- Ni5AsTe2 (I4/mmm): r2SCAN+rVV10 V/N 16.1 Å3/atom
- Ca2Ga0.214Al1.786O5 (Ima2, #46), random solid solution: r²SCAN V/N 11.4 Å3/atom
- Ni0.2Mg0.8Au2F8 (P21/c), random alloy: r2SCAN+U V/N 13.9 Å3/atom
- (Bi0.75Fe0.25)2S3 (P1, #1), random solid solution: r2SCAN+rVV10 (remark: The cell didn't keep the structure that is given, since its atoms moved up to 1.2 Å from their sites, so its values are those of a distorted form) V/N 25.6 Å3/atom